| Compound | Symmetry | Case | Method | Remark | Surface energy per unit area [J m-2] |
|---|---|---|---|---|---|
| byströmite (MgSb₂O₆) | - | (1 0 0) facet, 4.7 Å thick layer | PBE | doubtful: it includes the strain energy of another functional's geometry | 1.12 |
| L12 PtNi3 | Pm-3m | (111) surface, 4.2 Å film | EAM (force field) | - | 2.27 |
| (0 1 0)-oriented NbW surface | Cmme, no. 67 | 6.9 Å thick layer | WC | doubtful: it includes the strain energy of another functional's geometry | 3.04 |
| (112̄0)-oriented LiCrSSe surface | R3m, no. 160 | 5.4 Å thick layer | r2SCAN | doubtful: it includes the strain energy of another functional's geometry | 1.00 |
| (1 1 0)-oriented ordered Mg₀.₅Cd₀.₅Se surface | I4̄2d, no. 122 | 8.5 Å thick layer | PBEsol | - | 0.41 |
| GaInN2 | R-3m | (11-20) surface, 6.3 Å film | PET-OMAD-S+D3(BJ) (machine-learned potential) | - | 1.99 |
| (0 1 0)-oriented Sc₂InY₂N₅ surface | Immm, no. 71 | 7.0 Å thick layer | revTPSS | doubtful: it includes the strain energy of another functional's geometry | 1.11 |
| geikielite (MgTiO₃) | - | (112̄0) facet, 5.1 Å thick layer | PBEsol | doubtful: it includes the strain energy of another functional's geometry | 1.38 |